Computed values

Calculations on the barium tantalum vanadium oxide Ba4Ta3VO12 (space group Im-3m) with DFT-r2SCAN yield a magnon bandwidth of 151 meV.
Calculations on the cesium lithium cadmium chloride CsLiCd2Cl6 (space group C2/c) with r2SCAN+rVV10 yield an average Cs Bader charge of 0.88 e, an average Li Bader charge of 0.90 e, an average Cd Bader charge of 1.21 e and an average Cl Bader charge of -0.70 e.
Calculations on the lithium indium osmium oxide Li4InOsO6 (space group C2) with DFT-r2SCAN yield an Os-projected spin moment magnitude from a calculation with spin-orbit coupling of 1.36 μB.
Calculations on the magnesium zinc selenide MgZn3Se4 (space group I-42m) with DFT-r2SCAN yield an effective mass of electrons of 0.16 m_e.
Calculations on the strontium manganese rhodium germanide SrMnRhGe2 (space group I-4m2) with DFT-r2SCAN yield a modulus of rigidity (G) of 49.7 GPa, an E of 123 GPa, a Poisson's ratio of 0.24, a crystallographic density Dx of 6.74 g/cm3, a bulk modulus B of 77.7 GPa and a universal anisotropy index (5G_V/GR + KV/KR − 6) of 0.28.
With r2SCAN+rVV10 shifted to the HSE06 gap, we obtain for AsF5N4S4 (space group P2_1/m) a refractive index in the long-wavelength limit of 2.03, an ε∞ of 4.13, an index of refraction at 589 nm of 2.25, a double refraction at long wavelengths of 0.613, a Δn at 589 nm of 0.901 and a direct optical absorption onset E_onset at 1 μm⁻¹ of 2.64 eV.
Calculations on GeLa3P (space group Pmmn) with r2SCAN+rVV10 yield a shortest La–P bond length of 2.95 Å and a shortest La–Ge bond length of 3.03 Å.
With DFT-r2SCAN, we obtain for Rb3PdF5 (space group P4/mbm) an average Bader volume of Rb of 25.1 Å³, an average Bader volume of Pd of 20.5 Å³ and an average Bader volume of F of 16.1 Å³.